Calculated properties

compound & functional & result \\
\hline
Au on Pd(100) at −2% strain, at 345 K and 0.05 ML/s & VASP (PBE) & energy barrier for descending a step 0.488 eV; base-10 logarithm of the areal density of islands in cm⁻² 12.28; proportion of seed left uncovered after 1 monolayers 1.64 %; atoms exchanged into the seed 0.0 % \\
Ag on Pd(100) (strain +2%, substrate temperature 400 K, deposition rate 12 ML/s) & DFT (PBE) & energy barrier for descending a step 0.493 eV \\